Simulation summary

formula	space group	case	method	density of states within about 0.4 eV of the Fermi energy [states/eV per atom]
AlCr3Nb2	R-3m, No. 166	Al-site Sn, 1-in-4 replacement	HSEsol	0.419